First-principles data

MACE-MPA-0+D3(BJ) (machine-learned potential) predicts that In3GaSe2S2 in R3m has a bulk modulus B of 32 GPa. MACE-MPA-0 (machine-learned potential) gives FeCoF2Cl2 in Cmmm a bulk modulus B of 65 GPa. SevenNet-l3i5 (machine-learned potential) predicts that ScInGa2Se6 in P-3m1 has a bulk modulus B of 23 GPa. PBEsol predicts that BaPd2PSb in P4mm has a bulk modulus B of 62 GPa.